When a neutral Mo vacancy (next to 8 Mo) in TiMo6 (P-1) (28-atom cell) is calculated with r2SCAN+D3(BJ)-ATM, the density of electronic states g(E) within roughly 0.4 eV on either side of the Fermi level is 0.728 states/eV per atom.
We ran r²SCAN on PtNiSiGe (P4mm, #99) (remark: doubtful: the average over energy may be far from the value at the Fermi level itself, and can even change the other way) and found that its density of electronic states g(E) within roughly 0.4 eV on either side of the Fermi level is 0.241 states/eV per atom.
When CoCuAl (F-43m, #216) is calculated with GGA-PBE, the density of electronic states g(E) within roughly 0.4 eV on either side of the Fermi level is 1.071 states/eV per atom, the spin polarisation near the Fermi level is -44.37 % and the maximum atom-resolved spin moment is 0.704 μB.
When a neutral H interstitial in β-tin Si (I41/amd) (32-atom cell) is calculated with r²SCAN (remark: doubtful: the k-mesh, or the interpolation on it, may be too coarse), the density of electronic states g(E) within roughly 0.4 eV on either side of the Fermi level is 0.367 states/eV per atom.
When zinc replacing titanium (Zn_{Ti}) in B2 RuTi (Pm-3m, #221) (doped with 25% zinc) is calculated with r²SCAN, the density of electronic states g(E) within roughly 0.4 eV on either side of the Fermi level is 0.599 states/eV per atom.
When a sheet of NbWS4 is calculated with GGA-PBEsol, the density of electronic states g(E) within roughly 0.4 eV on either side of the Fermi level is 0.438 states/eV per atom.
When LaPt4In (I-4m2, #119) (at a (001) biaxial strain of +1%) is calculated with GGA-PBEsol, the density of electronic states g(E) within roughly 0.4 eV on either side of the Fermi level is 0.440 states/eV per atom.
We ran GGA-PBE on a neutral Si-on-Ti antisite in C54 TiSi2 (Fddd) (36-atom cell) and found that its density of electronic states g(E) within roughly 0.4 eV on either side of the Fermi level is 0.406 states/eV per atom.
We ran GGA-PBEsol on a neutral titanium vacancy defect (Vac_{Ti}) in TiN (titanium nitride) (I4/mmm, #139) (biaxial ε∥ = +3.6% on (001), 32 atoms/cell) and found that its density of electronic states g(E) within roughly 0.4 eV on either side of the Fermi level is 0.446 states/eV per atom.
When Al2Cu (P-3m1, #164) is calculated with GGA-PBEsol (remark: doubtful), the density of electronic states g(E) within roughly 0.4 eV on either side of the Fermi level is 0.253 states/eV per atom.
We ran GGA-PBE on a neutral In vacancy in φ-AgIn2 (I4/mcm) (24-atom cell) and found that its density of electronic states g(E) within roughly 0.4 eV on either side of the Fermi level is 0.425 states/eV per atom.
When Pd6GeSi2 (P31m, #157) is calculated with r²SCAN, the density of electronic states g(E) within roughly 0.4 eV on either side of the Fermi level is 0.207 states/eV per atom.
When hcp rhodium (P63/mmc, #194) is calculated with RPBE, the density of electronic states g(E) within roughly 0.4 eV on either side of the Fermi level is 1.736 states/eV per atom.
When CrTaS4 (P-6m2) is calculated with r²SCAN, the density of electronic states g(E) within roughly 0.4 eV on either side of the Fermi level is 0.408 states/eV per atom.
We ran r²SCAN on a neutral nitrogen vacancy defect (Vac_{N}) in WN (tungsten mononitride) (P63mc, #186) (36-atom supercell) and found that its density of electronic states g(E) within roughly 0.4 eV on either side of the Fermi level is 0.624 states/eV per atom.
We ran rVV10 on antimony replacing copper (Sb_{Cu}) in SnCuO2 (P4mm, #99) (substituted fraction x = 1/8) and found that its density of electronic states g(E) within roughly 0.4 eV on either side of the Fermi level is 0.254 states/eV per atom.
We ran r²SCAN on a neutral Si vacancy (site 4 of 7) in Ta2W2GeSi7 (Cm) (36-atom cell) and found that its density of electronic states g(E) within roughly 0.4 eV on either side of the Fermi level is 0.253 states/eV per atom.
When Al substituting for Si in Si4GeC3 (P-43m) (1 in 16) is calculated with GGA-PBE, the density of electronic states g(E) within roughly 0.4 eV on either side of the Fermi level is 0.192 states/eV per atom.
When Al2NAs (P-4m2, #115) is calculated with WC, the density of electronic states g(E) within roughly 0.4 eV on either side of the Fermi level is 0.206 states/eV per atom.
When a neutral silicon vacancy defect (Vac_{Si}) (7-fold site) in FePdSi4 (R-3m, #166) (24-atom supercell) is calculated with GGA-PBEsol, the density of electronic states g(E) within roughly 0.4 eV on either side of the Fermi level is 0.470 states/eV per atom.
We ran GGA-PBE on HfTiTe4 (P-3m1, #164) and found that its density of electronic states g(E) within roughly 0.4 eV on either side of the Fermi level is 0.373 states/eV per atom.
We ran optB88-vdW on Si6C4SnGe (P1, #1) and found that its density of electronic states g(E) within roughly 0.4 eV on either side of the Fermi level is 0.202 states/eV per atom.
We ran PBE+D3(BJ) on W3MoTe7Se (Pm, #6) and found that its density of electronic states g(E) within roughly 0.4 eV on either side of the Fermi level is 0.308 states/eV per atom and its alloy formation enthalpy from the Pm parent compounds W3MoTe8 and W3MoSe8 is 18.98 meV atom⁻¹.
When a neutral zinc antisite on the magnesium site (Zn_{Mg}) in C15 MgZn2 (Fd-3m, #227) (24-atom supercell) is calculated with GGA-PBE, the density of electronic states g(E) within roughly 0.4 eV on either side of the Fermi level is 0.301 states/eV per atom.
We ran r²SCAN on LiBC5 (Amm2, #38) and found that its density of electronic states g(E) within roughly 0.4 eV on either side of the Fermi level is 0.022 states/eV per atom.
We ran GGA-PBEsol on MnNiSeTe (P3m1, #156) and found that its density of electronic states g(E) within roughly 0.4 eV on either side of the Fermi level is 0.590 states/eV per atom, its spin polarisation near the Fermi level is 13.02 % and its maximum atom-resolved spin moment is 3.652 μB.
When Se substituting for As in rock-salt AlAs (Fm-3m) (1 in 27) is calculated with r²SCAN (remark: doubtful), the density of electronic states g(E) within roughly 0.4 eV on either side of the Fermi level is 0.262 states/eV per atom.
When As substituting for Si (next to 4 Ni and 5 Pd) in PdNiSi (Cm) (1 in 9) is calculated with GGA-PBEsol, the density of electronic states g(E) within roughly 0.4 eV on either side of the Fermi level is 0.226 states/eV per atom.
We ran rSCAN on a neutral Ni-on-Si antisite in Co3NiSi8 (Pm-3m) (24-atom cell) and found that its density of electronic states g(E) within roughly 0.4 eV on either side of the Fermi level is 0.383 states/eV per atom.
When neutral carbon at an interstitial site (C_{i}) in LaY (R3m, #160) (24-atom supercell) is calculated with r²SCAN, the density of electronic states g(E) within roughly 0.4 eV on either side of the Fermi level is 1.427 states/eV per atom.
We ran GGA-PBEsol on Ta3WMo2 (Amm2, #38) and found that its density of electronic states g(E) within roughly 0.4 eV on either side of the Fermi level is 0.668 states/eV per atom.
We ran GGA-PBE on hexagonal Ni3Sn and found that its density of electronic states g(E) within roughly 0.4 eV on either side of the Fermi level is 0.807 states/eV per atom.